DFT results

scalar-relativistic ωB97M-V predicts that a pair of neutral P and Au atoms in vacuum (lowest potential curve found, separated-atom asymptote set to zero) (remark: not checked against measurements) has an interaction energy at a separation of 0.25 Å of 10947.9 eV, an interaction energy at a separation of 0.3 Å of 7008.0 eV, an interaction energy at a separation of 0.35 Å of 4712.9 eV, an interaction energy at a separation of 0.4 Å of 3277.6 eV, an interaction energy at a separation of 0.45 Å of 2325.2 eV and an interaction energy at a separation of 0.5 Å of 1681.4 eV. scalar-relativistic r2SCAN gives a pair of neutral He and Nb atoms in vacuum (lowest potential curve found, separated-atom asymptote set to zero) (remark: not checked against measurements) an interaction energy at a separation of 0.3 Å of 744.9 eV, an interaction energy at a separation of 0.35 Å of 534.7 eV, an interaction energy at a separation of 0.4 Å of 389.4 eV, an interaction energy at a separation of 0.45 Å of 286.5 eV, an interaction energy at a separation of 0.5 Å of 213.2 eV and an interaction energy at a separation of 0.6 Å of 123.1 eV. scalar-relativistic MP2 gives a pair of neutral Ne and Pb atoms in vacuum (lowest potential curve found, separated-atom asymptote set to zero) (remark: not checked against measurements; lacks spin-orbit coupling, which matters here) an interaction energy at a separation of 0.9 Å of 169.0 eV, an interaction energy at a separation of 1 Å of 109.4 eV, an interaction energy at a separation of 1.1 Å of 69.96 eV, an interaction energy at a separation of 1.2 Å of 44.77 eV, an interaction energy at a separation of 1.3 Å of 28.80 eV and an interaction energy at a separation of 1.4 Å of 18.67 eV. scalar-relativistic PBE0 predicts that an isolated pair of neutral P and Zn atoms (lowest electronic state found, relative to the separate atoms) (remark: not checked against measurements) has an interaction energy at a separation of 1.8 Å of 1.239 eV, an interaction energy at a separation of 2 Å of 0.122 eV and an interaction energy at a separation of 2.2 Å of -0.307 eV. scalar-relativistic Hartree-Fock predicts that a pair of neutral Mg and Rh atoms in vacuum (lowest potential curve found, separated-atom asymptote set to zero) (remark: not checked against measurements) has an interaction energy at a separation of 1.8 Å of 3.510 eV, an interaction energy at a separation of 2 Å of 1.682 eV and an interaction energy at a separation of 2.2 Å of 0.812 eV. scalar-relativistic r2SCAN gives a pair of neutral Ne and Se atoms in vacuum (lowest potential curve found, separated-atom asymptote set to zero) (remark: not checked against measurements) an interaction energy at a separation of 2.8 Å of 0.061 eV and an interaction energy at a separation of 3 Å of 0.018 eV. scalar-relativistic LDA gives a pair of neutral Fe and Mo atoms in vacuum (lowest potential curve found, separated-atom asymptote set to zero) (remark: not checked against measurements) an interaction energy at a separation of 0.25 Å of 11050.9 eV, an interaction energy at a separation of 0.3 Å of 7175.5 eV, an interaction energy at a separation of 0.35 Å of 4786.6 eV, an interaction energy at a separation of 0.4 Å of 3333.2 eV, an interaction energy at a separation of 0.45 Å of 2380.2 eV and an interaction energy at a separation of 0.5 Å of 1737.2 eV. scalar-relativistic LDA predicts that a pair of neutral Li and Pd atoms in vacuum (lowest potential curve found, separated-atom asymptote set to zero) (remark: not checked against measurements) has an interaction energy at a separation of 0.35 Å of 816.1 eV, an interaction energy at a separation of 0.4 Å of 570.9 eV, an interaction energy at a separation of 0.45 Å of 408.2 eV, an interaction energy at a separation of 0.5 Å of 298.4 eV, an interaction energy at a separation of 0.6 Å of 168.7 eV and an interaction energy at a separation of 0.7 Å of 100.2 eV. scalar-relativistic LDA gives a pair of neutral F and Ca atoms in vacuum (lowest potential curve found, separated-atom asymptote set to zero) (remark: not checked against measurements) an interaction energy at a separation of 0.9 Å of 47.13 eV, an interaction energy at a separation of 1 Å of 28.23 eV, an interaction energy at a separation of 1.1 Å of 16.43 eV, an interaction energy at a separation of 1.2 Å of 8.352 eV, an interaction energy at a separation of 1.3 Å of 2.659 eV and an interaction energy at a separation of 1.4 Å of -1.244 eV. scalar-relativistic PBE0 predicts that an isolated pair of neutral Ar and Hf atoms (lowest electronic state found, relative to the separate atoms) (remark: not checked against measurements) has an interaction energy at a separation of 0.3 Å of 7533.5 eV, an interaction energy at a separation of 0.35 Å of 5025.8 eV, an interaction energy at a separation of 0.4 Å of 3472.5 eV, an interaction energy at a separation of 0.45 Å of 2438.5 eV, an interaction energy at a separation of 0.5 Å of 1742.2 eV and an interaction energy at a separation of 0.6 Å of 952.7 eV. scalar-relativistic ωB97M-V predicts that a pair of neutral N and W atoms in vacuum (lowest potential curve found, separated-atom asymptote set to zero) (remark: not checked against measurements; lacks spin-orbit coupling, which matters here) has an interaction energy at a separation of 0.8 Å of 134.0 eV, an interaction energy at a separation of 0.9 Å of 74.23 eV, an interaction energy at a separation of 1 Å of 40.01 eV, an interaction energy at a separation of 1.1 Å of 19.99 eV, an interaction energy at a separation of 1.2 Å of 8.052 eV and an interaction energy at a separation of 1.3 Å of 0.972 eV. scalar-relativistic r2SCAN gives a pair of neutral Sc and Pd atoms in vacuum (lowest potential curve found, separated-atom asymptote set to zero) (remark: not checked against measurements) an interaction energy at a separation of 0.6 Å of 952.8 eV, an interaction energy at a separation of 0.7 Å of 539.3 eV, an interaction energy at a separation of 0.8 Å of 309.1 eV, an interaction energy at a separation of 0.9 Å of 183.1 eV, an interaction energy at a separation of 1 Å of 111.3 eV and an interaction energy at a separation of 1.1 Å of 68.19 eV. scalar-relativistic ωB97M-V gives a pair of neutral Ca and Tc atoms in vacuum (lowest potential curve found, separated-atom asymptote set to zero) (remark: not checked against measurements) an interaction energy at a separation of 0.25 Å of 9058.7 eV, an interaction energy at a separation of 0.3 Å of 6020.0 eV, an interaction energy at a separation of 0.35 Å of 4121.0 eV, an interaction energy at a separation of 0.4 Å of 2855.0 eV, an interaction energy at a separation of 0.45 Å of 2048.1 eV and an interaction energy at a separation of 0.5 Å of 1510.4 eV. scalar-relativistic MP2 gives a pair of neutral Li and S atoms in vacuum (lowest potential curve found, separated-atom asymptote set to zero) (remark: not checked against measurements) an interaction energy at a separation of 1.3 Å of 4.029 eV, an interaction energy at a separation of 1.4 Å of 1.735 eV, an interaction energy at a separation of 1.5 Å of 0.138 eV and an interaction energy at a separation of 1.6 Å of -0.941 eV. scalar-relativistic MP2 predicts that a pair of neutral P and Sn atoms in vacuum (lowest potential curve found, separated-atom asymptote set to zero) (remark: not checked against measurements) has an interaction energy at a separation of 1.2 Å of 50.42 eV, an interaction energy at a separation of 1.3 Å of 33.19 eV, an interaction energy at a separation of 1.4 Å of 21.30 eV, an interaction energy at a separation of 1.5 Å of 13.00 eV, an interaction energy at a separation of 1.6 Å of 7.233 eV and an interaction energy at a separation of 1.8 Å of 0.717 eV. scalar-relativistic PBE0 gives a pair of neutral Fe and Br atoms in vacuum (lowest potential curve found, separated-atom asymptote set to zero) (remark: not checked against measurements) an interaction energy at a separation of 0.6 Å of 826.3 eV, an interaction energy at a separation of 0.7 Å of 485.9 eV, an interaction energy at a separation of 0.8 Å of 290.5 eV, an interaction energy at a separation of 0.9 Å of 174.5 eV, an interaction energy at a separation of 1 Å of 106.5 eV and an interaction energy at a separation of 1.1 Å of 66.68 eV. scalar-relativistic MP2 gives a pair of neutral In and Xe atoms in vacuum (lowest potential curve found, separated-atom asymptote set to zero) (remark: not checked against measurements) an interaction energy at a separation of 1.2 Å of 134.2 eV, an interaction energy at a separation of 1.3 Å of 91.06 eV, an interaction energy at a separation of 1.4 Å of 63.07 eV, an interaction energy at a separation of 1.5 Å of 44.35 eV, an interaction energy at a separation of 1.6 Å of 31.51 eV and an interaction energy at a separation of 1.8 Å of 16.19 eV. scalar-relativistic MP2 predicts that a pair of neutral Ge and Sr atoms in vacuum (lowest potential curve found, separated-atom asymptote set to zero) (remark: not checked against measurements) has an interaction energy at a separation of 2.6 Å of -0.864 eV. scalar-relativistic LDA predicts that an isolated pair of neutral Br and Xe atoms (lowest electronic state found, relative to the separate atoms) (remark: not checked against measurements) has an interaction energy at a separation of 0.7 Å of 937.8 eV, an interaction energy at a separation of 0.8 Å of 571.2 eV, an interaction energy at a separation of 0.9 Å of 360.1 eV, an interaction energy at a separation of 1 Å of 237.0 eV, an interaction energy at a separation of 1.1 Å of 161.0 eV and an interaction energy at a separation of 1.2 Å of 111.1 eV. scalar-relativistic r2SCAN gives an isolated pair of neutral N and Pd atoms (lowest electronic state found, relative to the separate atoms) (remark: not checked against measurements) an interaction energy at a separation of 0.45 Å of 888.1 eV, an interaction energy at a separation of 0.5 Å of 660.1 eV, an interaction energy at a separation of 0.6 Å of 362.7 eV, an interaction energy at a separation of 0.7 Å of 198.0 eV, an interaction energy at a separation of 0.8 Å of 110.2 eV and an interaction energy at a separation of 0.9 Å of 62.62 eV. scalar-relativistic ωB97M-V predicts that a pair of neutral Na and Lu atoms in vacuum (lowest potential curve found, separated-atom asymptote set to zero) (remark: not checked against measurements) has an interaction energy at a separation of 0.25 Å of 7473.2 eV, an interaction energy at a separation of 0.3 Å of 4798.0 eV, an interaction energy at a separation of 0.35 Å of 3172.8 eV, an interaction energy at a separation of 0.4 Å of 2184.4 eV, an interaction energy at a separation of 0.45 Å of 1555.6 eV and an interaction energy at a separation of 0.5 Å of 1132.1 eV. scalar-relativistic r2SCAN predicts that a pair of neutral Rh and Hf atoms in vacuum (lowest potential curve found, separated-atom asymptote set to zero) (remark: not checked against measurements; lacks spin-orbit coupling, which matters here) has an interaction energy at a separation of 1.8 Å of -3.101 eV and an interaction energy at a separation of 2 Å of -4.971 eV. scalar-relativistic Hartree-Fock predicts that an isolated pair of neutral Kr and Hg atoms (lowest electronic state found, relative to the separate atoms) (remark: not checked against measurements) has an interaction energy at a separation of 2.4 Å of 2.323 eV, an interaction energy at a separation of 2.6 Å of 1.385 eV, an interaction energy at a separation of 2.8 Å of 0.833 eV, an interaction energy at a separation of 3 Å of 0.502 eV, an interaction energy at a separation of 3.25 Å of 0.266 eV and an interaction energy at a separation of 3.5 Å of 0.140 eV. scalar-relativistic r2SCAN predicts that a pair of neutral K and Sr atoms in vacuum (lowest potential curve found, separated-atom asymptote set to zero) (remark: not checked against measurements) has an interaction energy at a separation of 0.6 Å of 769.0 eV, an interaction energy at a separation of 0.7 Å of 485.7 eV, an interaction energy at a separation of 0.8 Å of 319.3 eV, an interaction energy at a separation of 0.9 Å of 212.5 eV, an interaction energy at a separation of 1 Å of 142.4 eV and an interaction energy at a separation of 1.1 Å of 98.97 eV. scalar-relativistic LDA predicts that a pair of neutral As and Re atoms in vacuum (lowest potential curve found, separated-atom asymptote set to zero) (remark: not checked against measurements; lacks spin-orbit coupling, which matters here) has an interaction energy at a separation of 1 Å of 184.5 eV, an interaction energy at a separation of 1.1 Å of 115.4 eV, an interaction energy at a separation of 1.2 Å of 72.91 eV, an interaction energy at a separation of 1.3 Å of 45.59 eV, an interaction energy at a separation of 1.4 Å of 27.29 eV and an interaction energy at a separation of 1.5 Å of 14.82 eV. scalar-relativistic r2SCAN gives an isolated pair of neutral N and Zn atoms (lowest electronic state found, relative to the separate atoms) (remark: not checked against measurements) an interaction energy at a separation of 0.125 Å of 10066.3 eV, an interaction energy at a separation of 0.15 Å of 7260.7 eV, an interaction energy at a separation of 0.2 Å of 4111.1 eV, an interaction energy at a separation of 0.25 Å of 2552.9 eV, an interaction energy at a separation of 0.3 Å of 1707.8 eV and an interaction energy at a separation of 0.35 Å of 1197.2 eV. scalar-relativistic Hartree-Fock gives an isolated pair of neutral Mo and Ru atoms (lowest electronic state found, relative to the separate atoms) (remark: not checked against measurements) an interaction energy at a separation of 0.7 Å of 902.6 eV, an interaction energy at a separation of 0.8 Å of 531.8 eV, an interaction energy at a separation of 0.9 Å of 311.0 eV, an interaction energy at a separation of 1 Å of 184.6 eV, an interaction energy at a separation of 1.1 Å of 111.6 eV and an interaction energy at a separation of 1.2 Å of 67.91 eV. scalar-relativistic PBE0 gives a pair of neutral Ru and Te atoms in vacuum (lowest potential curve found, separated-atom asymptote set to zero) (remark: not checked against measurements) an interaction energy at a separation of 1.4 Å of 45.96 eV, an interaction energy at a separation of 1.5 Å of 28.53 eV, an interaction energy at a separation of 1.6 Å of 17.20 eV, an interaction energy at a separation of 1.8 Å of 5.066 eV, an interaction energy at a separation of 2 Å of -0.396 eV and an interaction energy at a separation of 2.2 Å of -2.476 eV. scalar-relativistic Hartree-Fock predicts that a pair of neutral Be and Tc atoms in vacuum (lowest potential curve found, separated-atom asymptote set to zero) (remark: not checked against measurements) has an interaction energy at a separation of 0.8 Å of 84.93 eV, an interaction energy at a separation of 0.9 Å of 52.94 eV, an interaction energy at a separation of 1 Å of 33.55 eV, an interaction energy at a separation of 1.1 Å of 21.40 eV, an interaction energy at a separation of 1.2 Å of 13.98 eV and an interaction energy at a separation of 1.3 Å of 9.413 eV. scalar-relativistic MP2 gives a pair of neutral K and As atoms in vacuum (lowest potential curve found, separated-atom asymptote set to zero) (remark: not checked against measurements) an interaction energy at a separation of 2.6 Å of -0.386 eV. scalar-relativistic PBE0 predicts that a pair of neutral V and Pt atoms in vacuum (lowest potential curve found, separated-atom asymptote set to zero) (remark: not checked against measurements; lacks spin-orbit coupling, which matters here) has an interaction energy at a separation of 1.6 Å of 3.284 eV, an interaction energy at a separation of 1.8 Å of -1.543 eV and an interaction energy at a separation of 2 Å of -3.124 eV. scalar-relativistic PBE0 predicts that a pair of neutral Zn and Te atoms in vacuum (lowest potential curve found, separated-atom asymptote set to zero) (remark: not checked against measurements) has an interaction energy at a separation of 2.2 Å of -0.737 eV and an interaction energy at a separation of 2.4 Å of -0.893 eV.